Simulation summary

At the r²SCAN+rVV10 level, ordered Rb₀.₅Na₁.₅S [C2/m] shows a conduction-band effective mass along b of 0.33 m₀, an electron mass 14° off the [10−1] direction of 0.36 m₀ and an electron mass 13° off the [101] direction of 0.40 m₀.
At the r²SCAN level, ZrMn₄P₂ [P4₂/mnm] shows an electric field gradient (EFG) Vzz at zirconium nuclei of 0.98 ×10²¹ V/m², a quadrupole asymmetry parameter for zirconium of 0.36, a magnitude of CQ(Zr) of 4.17 MHz, a highest NQR transition frequency for Zr of 1.22 MHz, an electric field gradient (EFG) Vzz at manganese nuclei of -3.23 ×10²¹ V/m² and a quadrupole asymmetry parameter for manganese of 0.24.
At the r²SCAN level, AuIn7 [Fm-3m] shows a ⟨V_Bader⟩(Au) of 27.4 Å3 and a ⟨V_Bader⟩(In) of 24.3 Å3.
At the r²SCAN+rVV10 level, CaBi₂Cu₂O₄Se₂ [I4/mmm] shows a ⟨V_Bader⟩(Ca) of 11.1 Å3, a ⟨V_Bader⟩(Bi) of 21.4 Å3, a ⟨V_Bader⟩(Cu) of 12.8 Å3, a ⟨V_Bader⟩(O) of 14.0 Å3 and a ⟨V_Bader⟩(Se) of 27.0 Å3.
According to r²SCAN, CaMg2BiN [P4/mmm] has an electric field gradient (EFG) Vzz at nitrogen nuclei of -4.19 ×10²¹ V/m², a quadrupole asymmetry parameter for nitrogen of 0.00, a magnitude of CQ(N) of 2.07 MHz and a highest NQR transition frequency for N of 1.55 MHz.
At the r²SCAN level, the 151Eu Mössbauer spectrum of Ra₂EuUO₆ [P2₁/c] shows a Eu IS vs. EuF₃ of -2.6 mm/s.
According to r²SCAN, Rh2Pd [P-3m1] has an enthalpy of formation of 0.1 eV per atom.
At the r²SCAN level, MgHfZr2N4 [P2/m] shows a ρλ along the worst axis of 15.3 ×10⁻¹⁶ Ω m².